DFT results

Within PBEsol, Mo₆PtAl in Pm-3 (+2.25% uniaxial strain along [111]) is found to have a lattice constant a of 4.954 angstrom, a calculated density of 10.90 g cm⁻³, a mean nearest-neighbour (NN) spacing of 2.515 angstrom, a shortest Al–neighbor distance in the first coordination shell of 2.743 angstrom, a longest Al bond length in the first coordination shell of 2.776 angstrom and a mean ε_trans of -0.710 %.
Within PBEsol, ordered Ga₀.₅Al₀.₅P in Pm (Pm order with 44% unlike pairs) is found to have a lattice constant a of 6.677 angstrom, a unit cell dimension b of 3.860 angstrom, a c lattice constant of 9.445 angstrom, a calculated density of 3.247 g cm⁻³, a mean nearest-neighbour (NN) spacing of 2.360 angstrom and an angle between the a and c axes of the conventional cell of 90.04 °.
Within PBE+D3(BJ), ordered Hf₀.₇₅Zr₀.₂₅Se₂ in P2/m (+0.75% biaxial strain in the (100) plane) is found to have a lattice constant a of 6.050 angstrom, a unit cell dimension b of 7.505 angstrom, a c lattice constant of 6.490 angstrom, a calculated density of 7.092 g cm⁻³, a mean nearest-neighbour (NN) spacing of 2.676 angstrom and a shortest Se–neighbor distance in the first coordination shell of 2.674 angstrom.
Within PBEsol, TiSiC₂ in R3m is found to have a lattice constant a of 3.169 angstrom, a c lattice constant of 15.99 angstrom, a calculated density of 3.583 g cm⁻³ and a mean nearest-neighbour (NN) spacing of 1.927 angstrom.